First-principles data

According to optB88-vdW//r²SCAN+rVV10, the reaction Ru(tmm)(CO)3 → Ru(tmm)(CO)2* + CO* (Ru(tmm)(CO)3 = tricarbonyl(trimethylenemethane)ruthenium) on ruthenium (0001) with 100% of its fcc hollows filled by adsorbed H (slab cell with a surface area of 1.01 nm²) (remark: r2SCAN+rVV10 missed its lab check on barriers) has an activation barrier relative to the adsorbed state of 1.35 eV and a saddle-point energy relative to the isolated reactants of 0.78 eV.
According to HSE06-D3(BJ)//r²SCAN+rVV10, the reaction MoCl5 → MoCl4* + Cl* (opening one of the surface's Si-O bonds) on α-cristobalite SiO2(101) with 4.9 Cl per nm² (1.63 nm² cell) (remark: r2SCAN+rVV10 missed its lab check on barriers; a lower path may exist) has an activation barrier relative to the adsorbed state of 3.29 eV and a saddle-point energy relative to the isolated reactants of 2.75 eV.
According to RPBE//r²SCAN+rVV10, the reaction Mn(EtCp)2 → C14H17Mn* + H* (by C-H scission, on the surface's metal atoms; Mn(EtCp)2 = bis(ethylcyclopentadienyl)manganese) on clean TiN(100) surface (slab cell with a surface area of 1.16 nm²) (remark: r2SCAN+rVV10 missed its lab check on barriers; crowded by its periodic images; the adsorbed molecule has a nearly broken bond) has an activation barrier relative to the adsorbed state of -0.12 eV.
According to optB88-vdW//r²SCAN+rVV10, the reaction Ru(PhEt)(Et-chd) → C16H21Ru* + H* (by C-H scission; Ru(PhEt)(Et-chd) = (1-ethyl-1,4-cyclohexadiene)(ethylbenzene)ruthenium) on bare Cu(111) (1.48 nm² cell) (remark: r2SCAN+rVV10 missed its lab check on barriers; a lower path may exist) has an activation barrier relative to the adsorbed state of 1.37 eV and a saddle-point energy relative to the isolated reactants of 0.26 eV.
According to optB88-vdW//r²SCAN+rVV10, the reaction Si-H* + Ru(dmbd)(CO)3 → Si-Ru(CO)3(dmbd·H)* (Ru(dmbd)(CO)3 = tricarbonyl(2,3-dimethylbutadiene)ruthenium) on Si(100)-(2×1), with one OH and one H on each dimer, and every OH on the same side of the row (1.18 nm² cell) (remark: r2SCAN+rVV10 missed its lab check on barriers; the saddle may be that of another motion) has an activation barrier relative to the adsorbed state of 1.36 eV and a saddle-point energy relative to the isolated reactants of 0.51 eV.
According to optB88-vdW//r²SCAN+rVV10, the reaction CoCp(CO)2 → C7H4CoO2* + H* (by C-H scission; CoCp(CO)2 = dicarbonyl(cyclopentadienyl)cobalt) on clean Mo(110) (slab cell with a surface area of 1.12 nm²) (remark: r2SCAN+rVV10 missed its lab check on barriers; a structure isn't fully relaxed; the adsorbed molecule has a nearly broken bond) has an activation barrier relative to the adsorbed state of 0.78 eV.
According to r²SCAN+rVV10, the reaction O-H* + HfCp(NMe2)3 → O-Hf(NMe2)3* + CpH (HfCp(NMe2)3 = (cyclopentadienyl)tris(dimethylamido)hafnium) on hydroxylated (-111) surface of monoclinic HfO2 with terminal and bridging OH coverages of 2.3 and 2.3 nm⁻², respectively (slab cell with a surface area of 1.31 nm²) (remark: this method missed its lab check on barriers; a lower path may exist) has an activation barrier relative to the adsorbed state of 0.95 eV and a saddle-point energy relative to the isolated reactants of -0.55 eV.
According to r²SCAN+rVV10, the reaction MoO2(acac)* + H2 → MoHO(OH)(acac)* on amorphous Ta2O5 with 4.7 OH per nm² after the reaction O-H* + MoO2(acac)2 → O-MoO2(acac)* + Hacac (slab cell with a surface area of 1.27 nm²) (remark: not checked against measurements; one patch of a glass that a learned potential made; the precursor's own reaction is doubtful; the reference surface relaxed to a lower form; the slab has a lower form) has an activation barrier relative to the adsorbed state of 1.60 eV, a saddle-point energy relative to the isolated reactants of 1.48 eV and a reaction energy from the separated reactants to the adsorbed products of 0.70 eV.
According to optB88-vdW//r²SCAN+rVV10, the reaction Ru(cymene)(chd·H)* + H2 → RuH(cymene)* + chd·H2 on β-Si3N4(0001) with 6.0 OH and 6.0 NH per nm², carrying the product of O-H* + Ru(cymene)(chd) → O-Ru(cymene)(chd·H)* (slab cell with a surface area of 1.50 nm²) (remark: not checked against measurements; a lower path may exist; the saddle may be that of another motion; the slab has a lower form) has an activation barrier relative to the adsorbed state of 0.66 eV and a saddle-point energy relative to the isolated reactants of 0.53 eV.
According to optB88-vdW//r²SCAN+rVV10, the reaction Ru(EtCp)* + H2 → RuH(EtCp)* + H* (with that H on an atom that held the fragment) on amorphous MoO3 with 4.1 OH per nm² (a model of molybdenum's native oxide), carrying the product of O-H* + Ru(EtCp)2 → O-Ru(EtCp)* + EtCpH (slab cell with a surface area of 1.46 nm²) (remark: not checked against measurements; from a constrained structure, not a true saddle; one patch of a glass that a learned potential made; the reference surface relaxed to a lower form) has an activation barrier relative to the adsorbed state of 0.81 eV and a saddle-point energy relative to the isolated reactants of 0.67 eV.
According to HSE06-D3(BJ)//r²SCAN+rVV10, the reaction Ge-H* + MoF6 → Ge-F* + MoHF5 on Ge(100) (2×1) reconstructed surface with every dimer atom capped by one H (slab cell with a surface area of 1.28 nm²) (remark: r2SCAN+rVV10 missed its lab check on barriers; a higher saddle may lie on the way; an electron probably moves on adsorption; its electronic state is in doubt; the path was followed in a higher electronic state) has an activation barrier relative to the adsorbed state of 0.99 eV.
At the HSE06-D3(BJ)//r²SCAN+rVV10 level, the reaction O-H* + MoO2(acac)2 → O-MoO2(acac)* + Hacac (MoO2(acac)2 = bis(acetylacetonato)dioxomolybdenum) at a full inhibitor layer of acetylacetone (enol) (bound by Hacac + OH* → C5H7O2* + H2O; 3.6 per nm²) on a-Al2O3 (7.2 OH/nm²) (slab cell with a surface area of 1.11 nm²) (remark: not checked against measurements; crowded by its periodic images; one patch of a glass that a learned potential made; the slab has a lower form) shows an activation barrier relative to the adsorbed state of 2.69 eV.
According to r²SCAN+rVV10, the reaction hexyne → C6H9* + H* (by C-H scission, with the H going to the surface's N; hexyne = 3-hexyne) on distorted cubic TaN(100), bare (slab cell with a surface area of 1.54 nm²) (remark: this method missed its lab check on barriers; a structure isn't fully relaxed; the ideal slab's distortion is peculiar to this cell) has an activation barrier relative to the adsorbed state of 1.42 eV and a saddle-point energy relative to the isolated reactants of -1.04 eV.
At the rev-vdW-DF2//r²SCAN+rVV10 level, the reaction WF5* + H2 → WHF4* + HF on Cu2O(100) with a bridging-OH density of 5.6 nm⁻² (copper native-oxide model), holding the O-WF5* left when WF6 reacts with O-H* and releases HF (slab cell with a surface area of 1.43 nm²) (remark: not checked against measurements; the path was followed in a higher electronic state) shows an activation barrier relative to the adsorbed state of 1.59 eV, a saddle-point energy relative to the isolated reactants of 1.51 eV, a reaction energy from the separated reactants to the adsorbed products of 1.21 eV and a desorption energy of the gaseous by-product of 0.42 eV.
According to optB88-vdW//r²SCAN+rVV10, the reaction O-H* + Mo(MeCp)(CO)2(NO) → O-Mo(CO)2(NO)* + MeCpH (Mo(MeCp)(CO)2(NO) = dicarbonyl(methylcyclopentadienyl)(nitrosyl)molybdenum) on amorphous WO3 with an OH density of 4.1 nm⁻², as a model of native W oxide (slab cell with a surface area of 1.46 nm²) (remark: r2SCAN+rVV10 missed its lab check on barriers; a lower path may exist; one patch of a glass that a learned potential made) has an activation barrier relative to the adsorbed state of 0.86 eV and a saddle-point energy relative to the isolated reactants of -0.14 eV.
At the r²SCAN+rVV10 level, the reaction Ru(EtCp)2 → Ru(EtCp)* + EtCp* (Ru(EtCp)2 = bis(ethylcyclopentadienyl)ruthenium) on Co(0001), with a full layer of H in fcc hollows (0.84 nm² cell) (remark: this method missed its lab check on barriers; a higher saddle may lie on the way; an unconfirmed saddle; crowded by its periodic images) shows an activation barrier relative to the adsorbed state of 2.22 eV.